PBEsol run on rutile cell of 8 TiO₂ formula units with 2 Ti replaced with Al and 1 O atom removed, lowest-energy configuration found, (100) film under 0% biaxial strain, space group Cm (remark: not checked against measurements) finished: strain energy relative to the stress-free cell = 0.0 meV per formula unit, mean in-plane stress (positive if tensile) = 0.0 GPa
r2SCAN+rVV10//rev-vdW-DF2 run on the reaction Ru(cymene)* → Ru* + cymene* on Ru(10-15), cymene: p-cymene (remark: the same calculation in rev-vdW-DF2 missed its lab check; DFT didn't follow the whole path; an earlier saddle may be higher) finished: activation barrier from the adsorbed reactant = 1.38 eV
RPBE + Boltzmann transport with electron-phonon scattering run on kotulskite (palladium monotelluride) (space group P6₃/mmc) (remark: the same calculation in r2SCAN missed its lab check on Hall coefficients for a constant mean free path; may not be converged) finished: ordinary weak-field Hall coefficient at 295 K (negative if electron-like) (field along a) = 1.29 ×10⁻¹⁰ m³/C, ordinary weak-field Hall coefficient at 295 K (negative if electron-like) (field along c) = -1.31 ×10⁻¹⁰ m³/C, ordinary weak-field Hall coefficient at 295 K (negative if electron-like) (averaged over directions) = 0.424 ×10⁻¹⁰ m³/C, phonon-limited Hall mobility at 295 K (from the means over directions) = 1.4 cm²/(V s)
PBEsol on rescaled r2SCAN geometries run on iridium (space group Fm3̄m), unsupported 0.89-nm-thick nanosheet with (111) faces, made, 4-layer slab (remark: not checked against measurements) finished: excess energy over the bulk crystal (0 K) = 0.522 eV/atom, excess energy per nominal surface area (0 K) = 2.63 J/m²
PBEsol ΔSCF on r2SCAN geometries run on hafnon (hafnium(IV) silicate), La on the Hf site, charge -1, atom: Si with 4 O at 1.61 to 1.63 Å, 3.1 Å from the defect (remark: such values missed their lab check; the frozen core may make Si's shifts 10 to 20% too large) finished: core-level Si 2p binding-energy shift (relative to the perfect crystal) = -0.47 eV
r2SCAN+rVV10 run on wurtzite GaN with Gd on 8.33% of the cation sites, (0001) film at -3% biaxial strain, one quasi-random Ga44Gd4N48 cell, lowest unconstrained path found for polarization reversal in 48 formula units (remark: not checked against measurements) finished: switching barrier = 107.8 meV per formula unit
HSE06 run on nitrogen substituting for oxygen in amorphous indium gallium zinc oxide (In:Ga:Zn = 5:1:3), on O site, pre-defect bond distances to Ga/Zn/Zn = 1.85/1.94/1.95 Å (remark: a learned potential made the glass; not checked against measurements, and a related check on crystals missed; one site in one model) finished: reaction energy of filling the O vacancy (negative if favourable) (from ½N2, charge 0 when empty and -1 when filled, Fermi level at the conduction band minimum) = -0.37 eV, reaction energy of filling the O vacancy (negative if favourable) (from ½N2, charge +2 when empty and -1 when filled, Fermi level at the conduction band minimum) = -0.12 eV
r2SCAN run on amorphous InGaZnO4 (cooled at 270 K/ps), 13 O atoms (those within 4 Å of the defect) at an O vacancy holding one H (charge +1; as H on metal; the missing O was bonded to 2 In and 1 Ga; nearest metals Ga at 1.9 Å, In at 2.1 Å, In at 2.5 Å, Ga at 3.5 Å and In at 3.5 Å) (remark: not checked against measurements; a learned potential made the glass; without the cell's charged background, about 0.2 eV higher per unit of positive charge) finished: mean initial-state O 1s binding-energy shift (relative to the same atoms without the defect) = 0.13 eV
PBE0-D3(BJ) run on gaseous IrCp(CO)(PMe3) finished: shortest Ir-C distance (centre to ligand) = 1.814 Å, longest Ir-C distance (centre to ligand) = 2.291 Å, Ir-P distance (centre to ligand) = 2.219 Å, intrinsic atomic orbital charge on the central Ir = 0.39 e, Bader charge on the central Ir = 0.22 e
HSE06 on r2SCAN geometries run on amorphous In-Ga-Zn oxide (In:Ga:Zn = 1:2:1), In atom (bonded to 5 O; 3.88 Å from the defect) at an O vacancy holding one H (charge +1; as H on metal; the missing O was bonded to 1 In, 1 Ga and 1 Zn; nearest metals Ga at 1.7 Å, Zn at 1.9 Å, In at 2.9 Å, Zn at 3.5 Å and Ga at 3.5 Å) (remark: such values missed their lab check, which had only other elements; a learned potential made the glass; includes a lasting rearrangement of the glass) finished: quadrupole coupling C_Q of ¹¹⁵In = 236 MHz
rev-vdW-DF2 on r2SCAN+rVV10 geometries run on amorphous Ta2O5, one Ar atom, at one cell's bottleneck, in a ring of 5 Ta and 5 O atoms, centred 1.99 Å from the nearest atom of the undisturbed glass, closest contact Ar to O 2.47 Å (remark: not checked against measurements; a learned potential made the glass; bonds of the glass change) finished: barrier to permeation (highest point of the easiest path through the glass, relative to the free gas) = 3.38 eV, barrier to diffusion (highest point of the easiest path through the glass, relative to the lowest site) = 3.09 eV
transition-state theory on r2SCAN+rVV10 (no better than guessing on published processes) run on bare Mo(110) versus amorphous SiO2 with 4.1 OH per nm², initial uptake of Mo(CO)6 after the inhibitor butylphosphonic acid (100 Pa; a layer with a one-molecule gap in each cell wherever it stays), precursor at 10 Pa (remark: this method missed its lab check on sticking probabilities; first steps on ideal surfaces, not a film's selectivity; one patch of a glass that a learned potential made; the slab has a lower form; this approach missed its lab check on selectivity; uptake on Mo(110) may be too low; uptake on SiO2 may be too high) finished: log10 of the uptake rate on Mo(110) over that on SiO2 (150 °C) = -57.6, log10 of the uptake rate on Mo(110) over that on SiO2 (250 °C) = -47.2, log10 of the uptake rate on Mo(110) over that on SiO2 (350 °C) = -40.2
rev-vdW-DF2//r2SCAN+rVV10 run on Au(111) with a terrace F coverage of 0.9 nm⁻², etch step *AuF2 + *F → AuF3(g) (the Au is an adatom, and takes F from the terrace), simulation cell with a 1.16 nm² cross-section parallel to the surface (remark: not checked against measurements) finished: activation barrier = 0.76 eV, reverse barrier (from the adsorbed products) = 0.16 eV, overall barrier (largest rise from any state to a later one, desorption included) = 3.18 eV
r2SCAN+rVV10//rev-vdW-DF2 run on *Ta(NH₂)F₅ → *Ta(HF)(NH)F₄ on ε-TaN(101̄1) (N-terminated) (remark: this method puts whole depositions too far uphill; a bond is so stretched that an adsorbate may be little more than its pieces) finished: reaction energy (each species adsorbed separately) = 0.75 eV
HSE06 run on hafnium(IV) oxide (space group Pca2₁), vanadium on the Hf site, chemical potentials referenced to the elemental phases (remark: a hybrid suits this metal reservoir poorly; not checked against measurements) finished: formation energy with Fermi level in mid gap = 3.35 eV, most stable charge with Fermi level in mid gap = -1 e, formation energy with Fermi level at valence band top (charge +1) = 2.20 eV, formation energy with Fermi level at valence band top (charge 0) = 3.91 eV, formation energy with Fermi level at valence band top (charge -1) = 6.39 eV, formation energy with Fermi level at valence band top (charge -2) = 10.99 eV
HSE06 run on A-lanthanum sesquioxide, F on the O site, charge 0, spin 1/2, on the O site with 6 La at a mean 2.73 Å, about C3v symmetry, nucleus: La with 6 O at 2.33 to 2.79 Å and 1 F at 2.79 Å, 3.73 Å from the atom with the most spin, mean of 3 alike (remark: hardly checked against measurements for such a metal; this charge is never the stable one; the defect's images may have set the spin's place; the orbital term is left out, and may be large; the isotropic part lacks core polarization) finished: principal ¹³⁹La hyperfine value (smallest in size) = -7.89 MHz, principal ¹³⁹La hyperfine value (middle in size) = -14.9 MHz, principal ¹³⁹La hyperfine value (largest in size) = -17.1 MHz